[hybrid DFT (HSE06)] CoPtCu in P4/nmm: calculated band gap = 0.00 eV
[HSEsol] TlHSe in I4mm: calculated band gap = 1.94 eV